Simulation summary

Q: What does r2SCAN+rVV10 give for a vacuum-separated HfO2 (100) slab containing 6 cation planes and constructed from the non-centrosymmetric orthorhombic structure (space group Pca2_1) (polar axis c, 1×2 cell, bare, 1 Zr for Hf per 51 Å² cell, dopants in the outermost cation layer) (remark: not checked against measurements)?
A: The effective coordination number averaged over Zr sites is 4.3, the average length of the bonds formed by zirconium is 2.025 Å, the average Bader charge on the zirconium atoms is 2.59 e and the bond-vector change averaged over bonds far from the dopants is 0.01 Å.